Computed values

crystal; symmetry; theory; result
LaPd4Ga8; I4/mmm; r²SCAN; "magnitude of CQ(Pd) 58.5 MHz; highest pure quadrupole resonance frequency of palladium 17.4 MHz"
C10H20I2N2O2Si2; P21/c; r2SCAN+rVV10; "magnitude of CQ(I) 317 MHz; highest pure quadrupole resonance frequency of iodine 93.5 MHz"